rVV10 predicts that a free-standing 2D crystal of trigonal RhTeBr [P3m1] (1L) (remark: doubtful) has an IP of 5.42 eV.
r²SCAN+rVV10 predicts that rhombohedral CsAcS₂(112̄0) [R3̄m] (slab thickness = 6.6 Å) has an IP of 3.90 eV.
HSE06 gives hexagonal Al₂C(112̄0) [P6₃/mmc] (slab thickness = 9.3 Å) an IP of 4.34 eV.
HISS predicts that cubic Fr₂NaInF₆(110) [Fm3̄m] (slab thickness = 12.7 Å) has an IP of 9.67 eV.
PBEsol predicts that the (100) surface of CaMgP [I4/mmm] (4.1 Å film) has an IP of 3.09 eV.
r2SCAN predicts that cubic SrSnF₆(001) [Fm3̄m] (slab thickness = 4.4 Å) has an IP of 9.10 eV.
rev-vdW-DF2 gives a free-standing 2D crystal of trigonal Sn₂TeS₆ [P3̄1m] (1L) an IP of 6.29 eV.
r2SCAN predicts that trigonal CdCo₂F₆(101̄0) [P3̄1m] (slab thickness = 4.5 Å) has an IP of 5.55 eV.
r2SCAN predicts that the (11-20) surface of ZnGaAsS [R3m] (5.9 Å film) has an IP of 5.74 eV.
r2SCAN gives monoclinic GaAl₄P₄As(010) [Cm] (slab thickness = 3.9 Å) an IP of 6.13 eV.
PBEsol gives monoclinic Cs₂SrSn₂Se₄(010) [C2/m] (slab thickness = 6.3 Å) (remark: doubtful: the cells may differ in a second way, such as a distortion that only some of them made, so their differences needn't come from the stated change) an IP of 4.29 eV.
N12 gives a free-standing 2D crystal of HfZr₃S₈ an IP of 6.25 eV.